compound & space group & theory & mean atoms-in-molecules (AIM) basin volume for Ca [Å^3] & mean atoms-in-molecules (AIM) basin volume for Cu [Å^3] & mean atoms-in-molecules (AIM) basin volume for Zn [Å^3] \\
\hline
CaCu2Zn2 & #139 & r²SCAN & 14.1 & 18.0 & 18.4 \\